Ti(N(CH3)2)2Cl2 adsorbed on Si-terminated C54-TiSi2(111) precovered with 7.3 CH3 per nm², 1.36 nm² cell by rev-vdW-DF2 (remark: the surface itself rearranges; the layer rearranges into a lower form than its reference; an adsorbed state may be short-lived; the layer has a lower arrangement that the search missed; may include a further rebuilding of the surface) => max. Ti-N bond length (adsorbate) 1.88 angstrom, max. C-N bond length (adsorbate) 1.46 angstrom, max. Ti-Cl bond length (adsorbate) 2.26 angstrom